DFT results

Within r2SCAN, Nb2O5 (C2/m) is found to have a computed VBM–CBM gap of 3.10 eV. Measurements on Nb2O5 (orthorhombic, Pbam) find a band gap of 3.5 eV.

Within r2SCAN, tetragonal NaMn2CuP2 (sodium manganese copper phosphide) (P4/nmm, #129) is found to have a net magnetization of 0.00 μB per atom.

Within PBE, tetragonal intermetallic Eu2Mg (I4/mcm, #140) is found to have a net magnetization of 5.05 μB per atom.

Within r2SCAN0, rhombohedral HgHfF6 (mercury hafnium fluoride) (R-3, #148) is found to have a computed min. direct gap of 7.68 eV, a density ρ of 5.57 g/cm3 and a decomposition energy (negative if stable) of 40 meV atom⁻¹.

tetragonal LaMn2N2 (lanthanum manganese nitride) (I4/mmm, #139) was studied in r2SCAN, where its enthalpy of formation equals -0.66 eV atom⁻¹.

Within r2SCAN, hexagonal Rb2GeF6 (P6_3mc, #186) is found to have a density ρ of 4.05 g/cm3, a decomposition energy (negative if stable) of -63 meV atom⁻¹ and an energy of cohesion of 4.19 eV atom⁻¹.

Within r2SCAN+rVV10, chalcopyrite LiInTe2 is found to have a density ρ of 4.79 g/cm3, a decomposition energy (negative if stable) of -31 meV atom⁻¹ and an energy of cohesion of 3.07 eV atom⁻¹. In the lab, LiInTe2 (I-42d) shows a density of 4.87 g/cm³ (tetragonal).

tetragonal Mg2Ru3TaO12 (magnesium ruthenium tantalum oxide) (I4_1md, #109) was studied in r2SCAN, where its maximum local magnetic moment equals 1.41 μB and its net magnetization equals 0.18 T.

Within PBEsol, hexagonal MoN (molybdenum nitride) (P6_3/mmc, #194) is found to have a density ρ of 7.34 g/cm3 and a total DOS at the Fermi energy of 0.60 per eV per atom. As measured, MoN (hexagonal) has a density of 9.2 g/cm³ (298 K).

Within r2SCAN, rhombohedral intermetallic Li2Cu3Al (R-3m, #166) is found to have a computed VBM–CBM gap of 0.00 eV.

Within r2SCAN, cubic Rb2NaCrF6 (rubidium sodium chromium fluoride) (Fm-3m, #225) is found to have a density ρ of 4.05 g/cm3, a decomposition energy (negative if stable) of -59 meV atom⁻¹ and an energy of cohesion of 4.30 eV atom⁻¹.

Within r2SCAN, hexagonal CsSmSe2 (cesium samarium selenide) (P6_3/mmc, #194) (remark: 4f levels left out) is found to have a computed VBM–CBM gap of 2.24 eV.

Within r2SCAN, MnZnGe (P4/nmm) is found to have a density ρ of 6.78 g/cm3, a decomposition energy (negative if stable) of 39 meV atom⁻¹, an energy of cohesion of 2.93 eV atom⁻¹ and a total DOS at the Fermi energy of 0.40 per eV per atom.

Within r2SCAN, CaMnBi2 (P4/nmm) is found to have a density ρ of 7.52 g/cm3, a decomposition energy (negative if stable) of -14 meV atom⁻¹, an energy of cohesion of 2.98 eV atom⁻¹ and a total DOS at the Fermi energy of 0.24 per eV per atom.

FeRe2O8 (Pmn21) was studied in r2SCAN+U, where its enthalpy of formation equals -1.83 eV atom⁻¹.

tetragonal TiVN (titanium vanadium nitride) (P4/nmm, #129) was studied in r2SCAN, where its volume per atom equals 11.0 Å^3/atom.